magnesium titanium oxide (MgTiO3) in R3m
functional: PBEsol
static permittivity: 163
experiment: MgTiO3 (R-3): static permittivity = 16 (microwave circulator material)

LiSi2N3 in Cmc21
functional: LDA
static permittivity: 9